First-principles data

* LiPF6 (R-3): r2SCAN shifted to the HSE06 gap refractive index extrapolated to infinite wavelength 1.37, high-frequency dielectric constant ε∞ 1.88, n(589 nm) 1.37, long-wavelength Δn 0.000, refractive-index anisotropy at 589 nm 0.001, Abbe's number 160
* K4InO3 (potassium indium oxide) (P-1, no. 2): r²SCAN energy above the convex hull 5 meV/atom, cohesive energy Ec 3.18 eV per atom, ρ_calc 3.10 g/cm³